Computed values

At the HSE06 on r2SCAN geometries level, an O atom (bonded to 3 Ga; 2.63 Å from the defect) at interstitial H (charge -1; as H on metal; nearest metals Ga at 1.5 Å, Ga at 2.4 Å, Ga at 2.6 Å, Ga at 3.0 Å and Ga at 3.1 Å) in amorphous Ga-Zn oxide (Ga:Zn = 5:1) (remark: such values missed their lab check; a learned potential made the glass; usually not the lowest form at this charge) shows a C_Q (e²qQ/h) of ¹⁷O of 6.00 MHz. According to HSE06 on r2SCAN geometries, an O atom (bonded to 2 Ga and 1 Zn at 1.84 to 1.94 Å) in amorphous Ga-Zn oxide (Ga:Zn = 1:5) (defect-free, quenched sample 7) (remark: such values missed their lab check; a learned potential made the glass) has a C_Q (e²qQ/h) of ¹⁷O of 5.65 MHz. At the r2SCAN level, an O atom (bonded to 2 In and 1 Ga at 1.90 to 2.11 Å) in amorphous In-Ga oxide (In:Ga = 2:1) (defect-free, quenched sample 6) (remark: such values missed their lab check; a learned potential made the glass) shows a C_Q (e²qQ/h) of ¹⁷O of 3.89 MHz and an EFG asymmetry parameter η of 0.46. According to r2SCAN, an O atom (neighbours Ga at 1.81 Å (which has 4 O), Ga at 1.87 Å (5 O), Ga at 2.03 Å (6 O); 3.82 Å from the defect) at interstitial H (charge -1; as H on metal; nearest metals Ga at 1.6 Å, Ga at 1.8 Å, Ga at 2.8 Å, Ga at 2.8 Å and Ga at 3.0 Å) in Ga2O3 in the amorphous state (remark: such values missed their lab check; a learned potential made the glass; usually not the lowest form at this charge; includes a lasting rearrangement of the glass) has a C_Q (e²qQ/h) of ¹⁷O of 3.50 MHz and an EFG asymmetry parameter η of 0.56. According to HSE06 on r2SCAN geometries, an O atom (bonded to 1 Ga and 2 Zn at 1.86 to 1.94 Å) in a-GaZnO (Ga:Zn = 1:2) (pristine, quenched model 7) (remark: such values missed their lab check; a learned potential made the glass) has a C_Q (e²qQ/h) of ¹⁷O of 5.12 MHz. According to LAK on r2SCAN geometries, an O atom (bonded to 1 Ga and 3 Zn; 3.01 Å from the defect) at an O vacancy with one H 2.4 Å away (charge -1; as H on metal; the missing O was bonded to 1 In, 1 Ga and 2 Zn; the metals nearest to the vacant site are In at 1.7 Å, In at 1.9 Å, Ga at 2.5 Å, In at 2.5 Å and In at 3.4 Å) in amorphous 3:2:1 indium-gallium-zinc oxide (remark: such values missed their lab check; a learned potential made the glass; it may ionize in a larger cell; metals trap two of the electrons, and in HSE06 such forms are almost never as stable as charge +1) has a C_Q (e²qQ/h) of ¹⁷O of -2.50 MHz. At the HSE06 on r2SCAN geometries level, an O atom (bonded to 1 Ga and 3 Zn at 1.84 to 2.28 Å) in a-GaZnO (Ga:Zn = 1:1) (pristine, quenched model 4) (remark: such values missed their lab check; a learned potential made the glass) shows a C_Q (e²qQ/h) of ¹⁷O of -3.44 MHz. At the LAK on r2SCAN geometries level, an O atom (bonded to 1 In and 3 Zn; 3.70 Å from the defect) at interstitial H (charge -1; as a hydroxyl; nearest metals Zn at 2.5 Å, Zn at 2.7 Å, In at 2.8 Å, Zn at 2.8 Å and In at 3.1 Å) in amorphous In-Zn oxide (In:Zn = 1:2) (remark: such values missed their lab check; a learned potential made the glass; it may ionize in a larger cell; metals trap two of the electrons, and in HSE06 such forms are almost never as stable as charge +1; includes a lasting rearrangement of the glass; the sign means little, as η is near 1) shows a C_Q (e²qQ/h) of ¹⁷O of 2.64 MHz. At the HSE06 on r2SCAN geometries level, an O atom (bonded to 2 In and 2 Zn; 3.38 Å from the defect) at an O vacancy holding one H (charge -1; as H on metal; the missing O was bonded to 1 In, 1 Ga and 2 Zn; nearest metals Ga at 1.7 Å, Zn at 1.9 Å, In at 2.1 Å, Zn at 2.2 Å and Zn at 3.4 Å) in amorphous phase of InGaZnO4 (270 K/ps quench) (remark: such values missed their lab check; a learned potential made the glass; metals trap two of the electrons, and in HSE06 such forms are almost never as stable as charge +1) shows a C_Q (e²qQ/h) of ¹⁷O of 2.16 MHz. At the r2SCAN level, an O atom (bonded to 3 In at 2.06 to 2.14 Å) in amorphous 10:1:1 indium-gallium-zinc oxide (pristine, quenched model 7) (remark: such values missed their lab check; a learned potential made the glass) shows a C_Q (e²qQ/h) of ¹⁷O of -3.84 MHz and an EFG asymmetry parameter η of 0.88. At the HSE06 on r2SCAN geometries level, an O atom (bonded to 4 In; 2.76 Å from the defect) at an O vacancy holding one H (charge +1; as H on metal; the missing O was bonded to 4 In; nearest metals In at 2.0 Å, In at 2.4 Å, In at 2.5 Å, In at 2.6 Å and In at 3.4 Å) in In2O3 in the amorphous state (remark: such values missed their lab check; a learned potential made the glass) shows a C_Q (e²qQ/h) of ¹⁷O of 4.13 MHz. According to HSE06 on r2SCAN geometries, an O atom (bonded to 1 In and 3 Zn; 3.58 Å from the defect) at an O vacancy holding one H (charge -1; as H on metal; the missing O was bonded to 1 In and 2 Zn; nearest metals Zn at 1.7 Å, Zn at 1.9 Å, In at 2.1 Å, Zn at 3.3 Å and Zn at 3.5 Å) in a-InZnO (In:Zn = 1:1) (remark: such values missed their lab check; a learned potential made the glass; it may ionize in a larger cell; metals trap two of the electrons, and in HSE06 such forms are almost never as stable as charge +1) has a C_Q (e²qQ/h) of ¹⁷O of -2.89 MHz. At the HSE06 on r2SCAN geometries level, an O atom (bonded to 3 In and 1 Ga; 2.39 Å from the defect) at an O vacancy (charge +2; the missing O was bonded to 2 In and 2 Ga; nearest metals Ga at 2.2 Å, Ga at 2.3 Å, In at 2.3 Å, In at 2.4 Å and Ga at 3.6 Å) in amorphous In-Ga oxide (In:Ga = 3:1) (remark: such values missed their lab check; a learned potential made the glass) shows a C_Q (e²qQ/h) of ¹⁷O of 4.15 MHz. According to LAK on r2SCAN geometries, an O atom (bonded to 2 In and 1 Ga; to 3 In and 1 Ga without the defect; 2.38 Å from the defect) at an O vacancy (charge +2; the missing O was bonded to 2 In, 1 Ga and 1 Zn; nearest metals In at 2.0 Å, Ga at 2.1 Å, In at 2.6 Å, Zn at 2.8 Å and Zn at 3.2 Å) in amorphous 3:1:2 indium-gallium-zinc oxide (remark: such values missed their lab check; a learned potential made the glass; includes a lasting rearrangement of the glass) has a C_Q (e²qQ/h) of ¹⁷O of 2.10 MHz. At the r2SCAN level, an O atom (bonded to 3 In and 1 Zn; 3.40 Å from the defect) at an O vacancy holding two H (charge +2; as one H on metal and a hydroxyl; the missing O was bonded to 3 In; nearest metals In at 1.9 Å, In at 2.2 Å, In at 2.7 Å, In at 3.1 Å and In at 3.3 Å) in a-InZnO (In:Zn = 5:1) (remark: such values missed their lab check; a learned potential made the glass) shows a C_Q (e²qQ/h) of ¹⁷O of -2.14 MHz and an EFG asymmetry parameter η of 0.53. At the HSE06 on r2SCAN geometries level, an O atom (bonded to 3 In and 1 Ga; 3.02 Å from the defect) at interstitial H (charge -1; as a hydroxyl; nearest metals Ga at 2.5 Å, In at 2.6 Å, In at 2.6 Å, Ga at 2.6 Å and In at 3.1 Å) in amorphous 3:1:1 indium-gallium-zinc oxide (remark: such values missed their lab check; a learned potential made the glass; metals trap two of the electrons, and in HSE06 such forms are almost never as stable as charge +1; the sign means little, as η is near 1) shows a C_Q (e²qQ/h) of ¹⁷O of -3.57 MHz.